Computed values

| crystal | symmetry | system | method | remark | ω_max(Γ) [cm^-1] |
|---|---|---|---|---|---|
| tetragonal Au3 Rh2 | I4/mmm, No. 139 | - | PET-OMat-S (machine-learned potential) | without LO-TO splitting | 193 |
| monoclinic Ru1 Ta2 W2 | C2/m, No. 12 | - | DFT-r2SCAN | without LO-TO splitting | 201 |
| rhombohedral Cd1 O6 Te1 Zn2 | R3, No. 146 | - | SevenNet-l3i5+D3(BJ) (machine-learned potential) | without LO-TO splitting | 675 |
| trigonal Al1 B1 Ga1 P3 | P3m1, No. 156 | - | DFT-r2SCAN | without LO-TO splitting | 712 |
| orthorhombic Cs1 Fr3 H4 Pt2 | Amm2, No. 38 | (100) biaxial strain, ε = +3% | DFT-r2SCAN | without LO-TO splitting | 1957 |
| orthorhombic Ge2 Hf1 | Fddd, No. 70 | same cell size and shape as TiGe2 | DFT-PBEsol | without LO-TO splitting | 298 |
| MoSi2-type Cr2Al | - | - | DFT-PBEsol | without LO-TO splitting | 397 |
| tetragonal Al2 Ir1 Mo3 Ta2 | P4mm, No. 99 | - | DFT-PBEsol | without LO-TO splitting | 341 |